Q: What does r2SCAN+rVV10 give for Hf3S5Se (Cm) (remark: doubtful: it includes the strain energy of another functional's geometry)?
A: The energy of formation is -1.8 eV/atom.

Task: estimate the r2SCAN meta-GGA result for Li incorporated on the Ag sublattice in La5AgSn2 (I4/mmm) (1 in 4).
Answer: substitution energy -0.2 eV

Task: estimate the MACE-MPA-0 (machine-learned potential) result for a neutral Se vacancy (site 2 of 2) in Na2Al2SSe3 (C2) (48-atom cell, from the pure elements).
Answer: defect formation energy 2.9 eV

Q: What does BLYP give for a neutral H vacancy in Cs2PdH2 (Pnnm) (30-atom cell, from the pure elements) (remark: doubtful: it includes the strain energy of another functional's geometry)?
A: The defect formation energy is 1.5 eV.

Task: estimate the DFT (PBEsol) result for the (110) surface of Co2PtNi2 (I4/mmm) (3.6 Å film).
Answer: surface energy 2.5 J/m2

Task: estimate the HSE06 hybrid DFT result for a neutral Ni vacancy in Sc2IrNi3 (R-3m) (24-atom cell).
Answer: density of states within about 0.4 eV of the Fermi level 0.589 states/eV per atom

Task: estimate the AM05 result for As incorporated on the Te sublattice in Sc2GeTe (R-3m) (1 in 7).
Answer: density of states within about 0.4 eV of the Fermi level 0.316 states/eV per atom

Q: What does r2SCAN+D3(BJ)-ATM give for In incorporated on the Tl sublattice in Li2AgTlCl6 (R3) (1 in 4)?
A: The substitution energy is -2.0 eV.